Simulation summary

## α-cristobalite SiO2(101) with 4.9 single silanols per nm², C atom (in C6H16NSi; bonded to 2 H, N and C; one of 2 alike) of the adsorbed product of the step O-H* + SiMe3(NEt2) → O-SiMe2(NEt2)* + CH4, coverage 0.61 per nm²
r2SCAN on r2SCAN+rVV10 geometries results
remark: the product may have lower forms
ground-state Bader charge of C: 0.32 e
Bader atomic charge q(C) in the core-hole final state, hole charge counted: -0.76 e
Bader electrons gained by the adsorbate upon core-hole creation (overestimates the charge transfer): 0.07
initial-state C 1s CLS range over like atoms (max − min): 0.23 eV